DFT results

| Formula | Symmetry | Theory | Shear modulus [GPa] | Young's modulus [GPa] | measured |
|---|---|---|---|---|---|
| Ti-Cu compound TiCu | Pmma | PBE | 41 | 111 | TiCu (amorphous): Young's modulus = 96.7 GPa (293 K) |